Calculated properties

Within TM, Zn4SnGe3N8 (P1, no. 1) (remark: doubtful: it includes the strain energy of another functional's geometry) is found to have an energy of mixing from ZnGeN2 and ZnSnN2 in the Pna21 structure of 11.05 meV/atom.